Simulation summary

Within HSE06 + one-dimensional multiphonon theory, an interstitial Fe atom (Fe_i) in alpha-Al2O3 in R-3c (total magnetization (μB): 0 for q = +2, 1 for q = +1, metastable minimum for q = +1) (remark: the spin is unsure; a lower electronic state was found; from an extrapolated curve; other routes probably dominate; depends on where the coupling is taken; such values missed their lab check badly, and real capture can be far faster) is found to have an electron capture cross section by direct multiphonon emission at room temperature for the defect in charge state +2 of 2.2e-16 cm², an electron capture cross section by direct multiphonon emission at 150 K for the defect in charge state +2 of 3.2e-16 cm², an electron capture cross section by direct multiphonon emission at 450 K for the defect in charge state +2 of 2.6e-16 cm², a Cn (300 K, direct multiphonon capture, defect charge q = +2 before capture) of 4.1e-09 cm³/s and an Ea of the electron capture cross section around 300 K, defect initially in charge state +2 of 0.00 eV.
Within HISS + one-dimensional multiphonon theory with HSE06 coupling, the W-vacancy pair (W_Hf–Vac_O) in monoclinic HfO2 in P21/c (oxygen site having 3 hafnium neighbours, mean distance 2.08 Å, excess of spin-up over spin-down worth 3 μB at charge -1 and 2 μB at charge -2) (remark: the spin is unsure; the carrier changes its orbital on the way; from an extrapolated curve; other routes probably dominate; such values missed their lab check badly, and real capture can be far faster) is found to have an electron capture cross section by direct multiphonon emission at room temperature for the defect in charge state -1 of 1.5e-18 cm².
Within HSE06 + one-dimensional multiphonon theory, the Sn-Zn pair (Sn_Ga–Zn_Ga) in ZnGaInO4 in P2/m (no cation disorder, net spin moment per supercell 1 μB in charge state +1 and 0 μB in charge state 0) (remark: from an extrapolated curve; such values missed their lab check badly, and real capture can be far faster) is found to have a direct multiphonon-emission cross section for valence-band hole capture at room temperature, q = 0 of 2.1e-15 cm², a direct multiphonon-emission cross section for valence-band hole capture at 150 K, q = 0 of 7.2e-16 cm², a direct multiphonon-emission cross section for valence-band hole capture at 450 K, q = 0 of 3.6e-15 cm², a nonradiative hole capture coefficient at room temperature, direct multiphonon emission, for a centre initially in charge state 0 of 1.7e-08 cm³/s and an Ea of the hole-capture cross-section σp(T) around 300 K (initial charge state q = 0) of 0.04 eV.
Hg on Ti's site in rutile TiO2 in P42/mnm (net spin 0 μB at charge +2 and 1 μB at charge +1) was studied in DD-r²SCAN + one-dimensional multiphonon theory with HSE06 coupling (remark: one charge is never the lowest (negative U); depends on the cell's size; the host also self-traps holes; from an extrapolated curve; other routes probably dominate; such values missed their lab check badly, and real capture can be far faster), where its direct multiphonon-emission cross section for valence-band hole capture at room temperature, q = +1 equals 6.5e-17 cm².
The C-C pair (C_Si–C_Si) in β-Si3N4 in P63/m (total magnetization (μB): 1 for q = -1, 0 for q = -2, metastable minimum for q = -1) was studied in HSE06 + one-dimensional multiphonon theory (remark: one charge is never the lowest (negative U); the carrier changes its orbital on the way; from an extrapolated curve; near or past the s-wave limit, so it only shows fast capture; such values missed their lab check badly, and real capture can be far faster), where its direct multiphonon-emission cross section for valence-band hole capture at room temperature, q = -2 equals 1.5e-13 cm², its direct multiphonon-emission cross section for valence-band hole capture at 150 K, q = -2 equals 2.8e-13 cm², its direct multiphonon-emission cross section for valence-band hole capture at 450 K, q = -2 equals 1.3e-13 cm², its nonradiative hole capture coefficient at room temperature, direct multiphonon emission, for a centre initially in charge state -2 equals 1.8e-06 cm³/s and its Ea of the hole-capture cross-section σp(T) around 300 K (initial charge state q = -2) equals -0.02 eV.
A La-for-Hf substitution (La_Hf) in ordered Hf0.5Zr0.5O2 in Pc (net spin moment: 3 μB for charge +2, 2 μB for charge +1) was studied in DD-r²SCAN + one-dimensional multiphonon theory with HSE06 coupling (remark: the same atoms are lower as another defect; the spin is unsure; the host also self-traps holes; from an extrapolated curve; such values missed their lab check badly, and real capture can be far faster), where its direct multiphonon-emission cross section for valence-band hole capture at room temperature, q = +1 equals 1.9e-16 cm².
Within HSE06 + one-dimensional multiphonon theory, the B-Ca pair (B_Ga–Ca_Ga) in GaN (net spin moment: 1 μB for charge 0, 0 μB for charge -1) (remark: from an extrapolated curve; near or past the s-wave limit, so it only shows fast capture; such values missed their lab check badly, and real capture can be far faster) is found to have a direct multiphonon-emission cross section for valence-band hole capture at room temperature, q = -1 of 1.3e-13 cm², a direct multiphonon-emission cross section for valence-band hole capture at 150 K, q = -1 of 1.9e-13 cm², a direct multiphonon-emission cross section for valence-band hole capture at 450 K, q = -1 of 1.2e-13 cm², a nonradiative hole capture coefficient at room temperature, direct multiphonon emission, for a centre initially in charge state -1 of 1.4e-06 cm³/s and an Ea of the hole-capture cross-section σp(T) around 300 K (initial charge state q = -1) of -0.01 eV.
C on Si's site next to a vacancy of O in alpha-quartz SiO2 in P3221 (net spin 1 μB at charge -1 and 0 μB at charge -2) was studied in HSE06 + one-dimensional multiphonon theory (remark: it has rearranged away from the named sites; the repulsion is overstated; such values missed their lab check badly, and real capture can be far faster), where its electron capture cross section by direct multiphonon emission at room temperature for the defect in charge state -1 equals 1.1e-22 cm², its electron capture cross section by direct multiphonon emission at 450 K for the defect in charge state -1 equals 2.2e-21 cm², its Cn (300 K, direct multiphonon capture, defect charge q = -1 before capture) equals 1.8e-15 cm³/s and its Ea of the electron capture cross section around 300 K, defect initially in charge state -1 equals 0.22 eV.